DFT results

At the r²SCAN level, Sr2Ru4Si2AsP (Amm2) (-2% uniaxial strain along [010]) (remark: without LO-TO splitting) shows a highest zone-center phonon of 406 cm⁻¹.
At the PBEsol+DMFT level, BaMn2SbAs (I4mm) (remark: not the ground state) shows a largest lasting moment of a d shell in the paramagnet of 2.926 μB and a largest instantaneous moment of a d shell of 3.237 μB.
According to PET-OMAD-S (machine-learned potential), Ag2Ga2GeO6 (C2/m) (at 12 GPa) has a lowest optical phonon at the zone centre (negative if imaginary) of 45.02 cm⁻¹.
At the r²SCAN level, tetragonal GaN2Y (#115) shows a hole mass (harmonic mean over directions) of 1.414 m_e.
According to LDA, cubic Ba2O6PtZr (#225) has a formation energy of -2.81 eV per atom.
At the MACE-MPA-0 (machine-learned potential) level, monoclinic O5PbTi2 (#5) shows a lowest optical phonon at the zone centre (negative if imaginary) of -49.73 cm⁻¹.
According to PBEsol, monoclinic CoV5 (#10) has a density of states within about 0.4 eV of the Fermi level of 1.107 states/eV per atom.
At the MS-B86bl level, monoclinic B4LuY3 (#8) (ε_biax = +1.6% in the (001) plane, all other strains zero) shows a density of states within about 0.2 eV of the Fermi level of 0.627 states/eV per atom, an energy relative to the unstrained cell of 6.098 meV/atom and a mean in-plane stress, positive in tension of 3.406 GPa.
At the HSE06 level, rhombohedral Pb3Se4Sn2Te (#160) shows a hole mass (harmonic mean over directions) of 0.114 m_e.
At the PET-MAD-S 1.6 (machine-learned potential) level, Nb2Pd3Pt3 (C222) shows a transverse speed of sound in a polycrystal of 2.343 km/s and an elastic Debye temperature of 313.4 K.
According to CHGNet 0.3.0 (machine-learned potential), monoclinic Ag6AsPS8 (#6) (ε = -2.4% along [100], all other strain components zero) has a lowest optical phonon at the zone centre (negative if imaginary) of -25.90 cm⁻¹.
According to N12, rhombohedral F6InRh (#148) has a theoretical band gap of 1.63 eV.
At the PBEsol level, tetragonal Ni2RuY3 (#123) (same cell size and shape as Y3RuAu2) shows a resistivity from phonons at 300 K (in the basal plane) of 23.27 μΩ cm, a resistivity from phonons at 300 K (along c) of 11.76 μΩ cm, an electron-phonon coupling constant λ of 0.254 and an electrons' mean free path at 300 K of 8.836 nm.
According to HSE06, tetragonal Ge2HfO8Ti (#82) has a theoretical smallest direct gap of 4.362 eV.
According to HSE06, rhombohedral Hf2MoS6 (#148) has a theoretical band gap of 0.00 eV.
At the SCAN level, orthorhombic Si8TaTi3 (#21) shows a density of states within about 0.4 eV of the Fermi level of 0.269 states/eV per atom.